r2SCAN+rVV10 run on OH adsorbed on bare TiN(100), coverage 0.86 per nm², intact finished: shortest O-Ti bond length between adsorbate and surface = 1.86 angstrom, largest change in O–H bond distance upon adsorption = -0.014 angstrom